Calculated properties

formula; symmetry; system; functional; remark; result
4H-SiC; P63mc, hexagonal; sulfur substitutional on silicon, at the k site of Si, total magnetic moment 1 μ_B for q = +1 and 0 μ_B for q = 0; HSE06 + one-dimensional multiphonon theory; "the same atoms are lower as another defect; other routes probably dominate; such values missed their lab check badly, and real capture can be far faster"; "direct multiphonon capture cross-section at 450 K (hole capture at charge 0) 5.2e-24 cm²; direct multiphonon capture coefficient at 300 K (hole capture at charge 0) 1.2e-17 cm³/s; activation energy of the capture cross-section near 300 K (hole capture at charge 0) 0.06 eV"
HfSiO4; I41/amd, tetragonal; oxygen vacancy, μ_tot(q = +2) = 0 μB, μ_tot(q = +1) = 1 μB; HSE06 + one-dimensional multiphonon theory; "one charge is never the lowest (negative U); one vibration describes it poorly; other routes probably dominate; depends on where the coupling is taken; such values missed their lab check badly, and real capture can be far faster"; "direct multiphonon capture cross-section at 450 K (hole capture at charge +1) 1.1e-22 cm²; direct multiphonon capture coefficient at 300 K (hole capture at charge +1) 9.5e-17 cm³/s; activation energy of the capture cross-section near 300 K (hole capture at charge +1) 0.12 eV"